r2SCAN+D3(BJ)-ATM gives CuAg (space group P6/mmm) (on the lattice of CuIn) a density of states within about 0.2 eV of the Fermi energy of 0.304 states/eV per atom. PET-MAD-S 1.6 (machine-learned potential) gives ZnCd3Te4 (space group Pmm2) a cell volume per atom of 33.4 A^3/atom. MACE-MPA-0 (machine-learned potential) predicts that Ga3AlAsSb3 (space group Cm) has a ΔE_f of -0.20 eV/atom. r²SCAN gives AgAl (space group P4/mmm) a unit cell dimension a of 2.879 angstrom, a c-axis length of 3.974 angstrom, a ρ_calc of 6.796 g/cc and an average nearest-neighbor distance ⟨d_NN⟩ of 2.845 angstrom. LC-ωPBE gives Li5InO4 (space group C2/m) a calculated VBM–CBM gap of 8.45 eV. PBEsol gives RbBe4As3 (space group P4/mmm) a Debye temperature derived from elastic moduli of 364.9 K. r²SCAN gives VZr2 (space group P6/mmm) a lowest zone-centre optic mode frequency (negative when imaginary) of 62.52 cm^-1. r2SCAN+SOC gives Mg2TiAl (space group P4/mmm) a density of states within about 0.2 eV of the Fermi energy of 0.544 states/eV per atom. HSE06 gives LiAg3 (space group Pm-3m) (remark: without LO-TO splitting) an ω_max(Γ) of 286 cm^-1. PBEsol predicts that PbSi4C5 (space group Imm2) has a calculated direct gap E_g,dir of 0.736 eV. r²SCAN predicts that NiZn4Cu2 (space group I4/mmm) (at the lattice parameters of NiAu4Cu2) has a magnetization M of 0.00 μB per atom. PBEsol gives Sc3VP4 (space group P3m1) an elastic stiffness c33 of 217.5 GPa, an elastic stiffness c44 of 101.6 GPa, a ν_VRH of 0.243, a polycrystalline longitudinal sound velocity of 7.523 km/s, a transverse elastic wave velocity in the polycrystal of 4.385 km/s and a Debye temperature derived from elastic moduli of 564.1 K. HSE06+D3 gives O (space group Cmcm) a calculated direct gap E_g,dir of 2.275 eV. SCAN gives YHfB4 (space group P6/mmm) (1 + 1 superlattice) a cell volume per atom of 10.8 A^3/atom. LDA predicts that ZrNbN2 (space group Pmma) has a density of states within about 0.2 eV of the Fermi energy of 0.448 states/eV per atom. r²SCAN predicts that ZrTiVN3 (space group P312) has a ΔE_f of -1.48 eV/atom.